We ran PBEsol on TaNi$_{3}$CoGe [P3m1] and found that its volume is 12.0 Å³ per atom.

We ran HSE06+BSE on Ca2SnO4 [Pbam] (+3% biaxial strain in the (100) plane) and found that its refractive index at 589 nm with excitons is 2.042.

When Ga$_{7}$Ti [Fm$\bar{3}$m] is calculated with r²SCAN, the volume is 16.6 Å³ per atom.

When CrAg$_{2}$O$_{2}$ [P$\bar{3}$m1] (up-up-down magnetic order) is calculated with PBEsol, the mean distance to the nearest neighbour is 2.061 Å.

When Sc3Rh2Pt [P4/mmm] (-3% biaxial strain in the (001) plane) is calculated with r²SCAN, the lattice constant a is 3.132 Å, the lattice constant c is 10.15 Å, the density is 8.932 g/cm³, the mean distance to the nearest neighbour is 2.775 Å, the shortest distance from Rh to its first shell of neighbours is 2.762 Å and the longest distance from Rh to its first shell of neighbours is 2.776 Å.

We ran HSE06 on GaCd$_{2}$AuS$_{4}$ [I$\bar{4}$2m] (in the unit cell of AgCd$_{2}$GaS$_{4}$) and found that its calculated band gap is 1.41 eV.

We ran HSE06 on Pb$_{3}$Ge$_{5}$Se$_{2}$Te$_{6}$ [Cm] (+1% [100] uniaxial strain) and found that its calculated smallest direct gap is 0.821 eV.

We ran r²SCAN on HfNi2Zn [P4/mmm] and found that its formation energy is -0.33 eV per atom.